Computed values

Q: What does DFT (PBEsol) give for Ar randomly substituted for Al in nickel monoaluminide [No. 221] (concentration 12% on the aluminum sublattice, 6.1 per 100 sites overall) (remark: the lattice partly rebuilt itself on relaxing; a cell changed shape, which a film might not allow)?
A: The minimum Ar–Ar nearest-neighbor distance is 2.70 angstrom, the d$_{min}$(Ar–Al) is 2.43 angstrom, the d$_{min}$(Ar–Ni) is 2.23 angstrom, the minimum Al–Al nearest-neighbor distance is 2.55 angstrom, the d$_{min}$(Al–Ni) is 2.22 angstrom and the minimum Ni–Ni nearest-neighbor distance is 2.28 angstrom.

Q: What does DFT (PBEsol) give for Ar randomly substituted for Cu in copper [No. 225] (2.9 for every 100 atomic sites of the perfect crystal) (remark: the lattice partly rebuilt itself on relaxing; a cell changed shape, which a film might not allow)?
A: The minimum Ar–Ar nearest-neighbor distance is 2.65 angstrom, the d$_{min}$(Ar–Cu) is 2.39 angstrom and the minimum Cu–Cu nearest-neighbor distance is 2.25 angstrom.